Calculated properties

At the LDA (VWN) level, bismuth substituting for niobium in 1T-NbSe2 (P-3m1) (Bi doping level: 25%) shows an electronic density of states near the Fermi level (within about 0.4 eV) of 0.428 states/eV per atom.
At the LDA level, indium substituting for molybdenum (site 1 of 2) in orthorhombic WMo2ReS8 (Pmm2) (site fraction 1/4) (remark: doubtful) shows an electronic density of states near the Fermi level (within about 0.4 eV) of 0.193 states/eV per atom.
According to PBE, neutral nitrogen in an interstitial position in tetragonal Cu2As (P4/nmm) (supercell size: 24 atoms) has an electronic density of states near the Fermi level (within about 0.4 eV) of 0.324 states/eV per atom.
At the PBEsol level, SbGa2AlP4 (C2) shows an electronic density of states near the Fermi level (within about 0.4 eV) of 0.179 states/eV per atom.
According to LDA, Ba2CaPbO (P4/mmm) has an electronic density of states near the Fermi level (within about 0.4 eV) of 0.262 states/eV per atom.
According to r2SCAN, fcc La (Fm-3m) has an electronic density of states near the Fermi level (within about 0.4 eV) of 1.644 states/eV per atom.
According to PBEsol, cubic Co3Au (Pm-3m) has an electronic density of states near the Fermi level (within about 0.4 eV) of 1.115 states/eV per atom, a spin polarization near EF of -74.50 %, a GH of 107.1 GPa, a Young's modulus E in the Hill approximation of 275.4 GPa, a frequency of the highest optical mode at Γ in the computed cell of 238.3 1/cm and a largest atomic spin magnetic moment of 1.683 Bohr magnetons.
At the LDA level, cadmium substituting for aluminum (site 2 of 5) in trigonal GaAl5N5P (P3m1) (site fraction 1/15) shows an electronic density of states near the Fermi level (within about 0.4 eV) of 0.029 states/eV per atom.
At the RPBE level, barium substituting for cesium in cubic CsHg2 (Fd-3m) (site fraction 1/8) (remark: doubtful) shows an electronic density of states near the Fermi level (within about 0.4 eV) of 0.719 states/eV per atom.
According to r2SCAN, a neutral titanium vacancy in monoclinic TiIrSi2 (P21/m) (supercell size: 32 atoms) has an electronic density of states near the Fermi level (within about 0.4 eV) of 0.468 states/eV per atom.
At the PBEsol level, Sb substituting for Bi in NiAs-type PtBi (P63/mmc) (1 in 16) shows an electronic density of states near the Fermi level (within about 0.4 eV) of 0.464 states/eV per atom.
According to r2SCAN, tetragonal Nb2SiN (P4/mmm) has an electronic density of states near the Fermi level (within about 0.4 eV) of 0.562 states/eV per atom.
According to revPBE, P substituting for Ge in diamond-cubic Ge (Fd-3m) (1 in 32) has an electronic density of states near the Fermi level (within about 0.4 eV) of 0.132 states/eV per atom.
According to PBE, nitrogen substituting for carbon (site 1 of 6) in monoclinic HfTaC2 (Cm) (N doping level: 8.33%) has an electronic density of states near the Fermi level (within about 0.4 eV) of 0.268 states/eV per atom.
According to PBE, hexagonal WCu5 (P6322) has an electronic density of states near the Fermi level (within about 0.4 eV) of 0.635 states/eV per atom.
According to PBE, tetragonal AlIn (P4/mmm) (remark: doubtful) has an electronic density of states near the Fermi level (within about 0.4 eV) of 0.441 states/eV per atom.
According to r2SCAN, Fe2Co4InSb (R-3m) (remark: doubtful) has an electronic density of states near the Fermi level (within about 0.4 eV) of 0.247 states/eV per atom and a spin polarization near EF of 23.57 %.
At the PBEsol level, Pb substituting for Al in TaAlB4 (Pmmm) (1 in 4) shows an electronic density of states near the Fermi level (within about 0.4 eV) of 0.242 states/eV per atom.
At the r2SCAN level, a neutral silicon vacancy (site 1 of 2) in trigonal TaSi2 (P3212) (supercell size: 27 atoms) shows an electronic density of states near the Fermi level (within about 0.4 eV) of 0.280 states/eV per atom.
According to r2SCAN, tin substituting for aluminum (site 1 of 3) in D023 ZrAl3 (I4/mmm) (site fraction 1/30) has an electronic density of states near the Fermi level (within about 0.4 eV) of 0.257 states/eV per atom.
At the r2SCAN level, a neutral silicon vacancy (site 1 of 4) in monoclinic HfZr2TiSi4 (Pm) (supercell size: 32 atoms) shows an electronic density of states near the Fermi level (within about 0.4 eV) of 0.442 states/eV per atom.
At the LDA level, a neutral germanium vacancy (site 1 of 5) in monoclinic Ge7C (C2/m) (supercell size: 32 atoms) shows an electronic density of states near the Fermi level (within about 0.4 eV) of 0.174 states/eV per atom.
According to GFN1-xTB (tight binding), monoclinic Si6C5Ge (Cm) has an electronic density of states near the Fermi level (within about 0.4 eV) of 0.090 states/eV per atom.
At the r2SCAN level, InGaNAs (P3m1) shows an electronic density of states near the Fermi level (within about 0.4 eV) of 0.077 states/eV per atom.